Simulation summary

compound & space group & system & theory & result & observed \\
\hline
RbK2Nb3O9 & P3m1, No. 156 & - & DFT (LDA) & electron band mass 0.97 m_0 & - \\
Cs$_{3}$AgF$_{4}$ & Immm & - & DFT (r2SCAN) & a 4.048 Å; lattice parameter b 6.904 Å; unit-cell parameter c 13.88 Å & - \\
Rb2HgGeSe4 & I-42m & - & DFT (PBEsol) & E$_{form}$ -0.7 eV/atom & - \\
TiMo$_{4}$ & R$\bar{3}$m & scandium incorporated on the titanium sublattice (Sc$_\text{Ti}$), 1 in every 7 substituted & rMS-RPBEl & DOS near E$_{F}$ (about ±0.4 eV) 0.604 states/eV per atom & - \\
Y$_{2}$HfP$_{3}$ & I4/mmm & neutral hafnium-on-yttrium antisite (Hf$_\text{Y}$), 30-atom host supercell & DFT (r2SCAN) & DOS near E$_{F}$ (about ±0.4 eV) 0.279 states/eV per atom & - \\
RuI3 & R-3 & sheet, 3 layers & r2SCAN+rVV10 & energy of cleavage 0.3 J m-2 & - \\
Fe5Pt2Pd2Ni & P4mm & (110) surface, 5.6 Å film & hybrid DFT (HSE06) & DOS near E$_{F}$ (about ±0.2 eV) 0.321 states/eV per atom; maximum site-projected spin moment 3.560 Bohr magnetons & - \\
Nb4Ir5Zn & P4/mmm & (101) surface, 8.5 Å film & hybrid DFT (HSE06) & DOS near E$_{F}$ (about ±0.2 eV) 0.607 states/eV per atom & - \\
Y$_{2}$HfN$_{3}$ & P$\bar{3}$m1 & - & DFT (r2SCAN) & DOS near E$_{F}$ (about ±0.4 eV) 0.181 states/eV per atom & - \\
Au$_{2}$SbTe & R$\bar{3}$m & (11$\bar{2}$0) slab, t$_{film}$ = 8.1 Å & DFT (PBEsol) & work function Φ 4.8 eV & - \\
Ca$_{2}$AsI & R$\bar{3}$m & (11$\bar{2}$0) slab, t$_{film}$ = 10.8 Å & DFT (PBEsol) & surface energy γ 0.7 J m-2 & - \\
V & Fd$\bar{3}$m & (001) slab, t$_{film}$ = 8.0 Å & DFT (PBEsol) & work function Φ 3.6 eV & V (Im-3m): work function = 4.3 eV (bulk) \\
Sr$_{3}$Mg$_{2}$Al$_{4}$ & C2/m & (010) slab, t$_{film}$ = 7.2 Å & hybrid DFT (HSE06) & work function Φ 2.8 eV & - \\
Na2FeBr4 & Cmmm & Te substituting for Br (4-fold site), 1 in 16 & hybrid DFT (HSE06) & total magnetization of the cell 17 Bohr magnetons & - \\
Mg4Ag2Cu & R-3m & neutral Mg vacancy (13-fold site), 28-atom cell, from the pure elements & DFT (PBEsol) & defect formation energy 1.1 eV & - \\
Y2Sb & P4/nmm & (100) surface, 8.8 Å film & r2SCAN+SOC & DOS near E$_{F}$ (about ±0.2 eV) 1.105 states/eV per atom & - \\
SnSi$_{2}$Ge$_{3}$ & P6$_{3}$mc & neutral silicon-on-germanium antisite (Si$_\text{Ge}$) (next to 3 Si and 1 Sn), 36-atom cell, chemical potentials of the pure elements & DFT (r2SCAN) & defect formation energy 0.1 eV & - \\
rock salt BaO & Fm$\bar{3}$m & zirconium incorporated on the barium sublattice (Zr$_\text{Ba}$), 1 in every 16 substituted & hybrid DFT (HSE06) & calculated maximum gap around the Fermi energy 3.129 eV; calculated HOMO-LUMO gap 0.000 eV & undoped BaO (Fm-3m): band gap = 3.9 eV \\
Ba$_{2}$YPdO$_{6}$ & Fm$\bar{3}$m & zirconium incorporated on the yttrium sublattice (Zr$_\text{Y}$), 1 in every 4 substituted & DFT (r2SCAN) & DOS near E$_{F}$ (about ±0.4 eV) 0.653 states/eV per atom & - \\
Ta$_{3}$Pd & Pm$\bar{3}$n & - & DFT (r2SCAN) & longitudinal acoustic velocity (polycrystalline average) 4.715 km/s; v$_{t}$ (polycrystal) 2.463 km/s; elastic Debye temperature θ$_{D}$ 317.4 K & - \\
AgF$_{2}$ & Pbcn & (010) slab, t$_{film}$ = 5.3 Å & AM05 & electron affinity χ 7.1 eV & - \\
FrCuAs & C2/m & - & TM & DOS near E$_{F}$ (about ±0.2 eV) 0.653 states/eV per atom & - \\
ordered Mg$_{3}$Ga$_{0.5}$Al$_{0.5}$ & P4/mmm & - & DFT (r2SCAN) & a 4.336 Å; unit-cell parameter c 8.674 Å & - \\
Ca2PdPtO6 & P312, No. 149 & - & SevenNet-0 (machine-learned potential) & incompressibility 93 GPa & - \\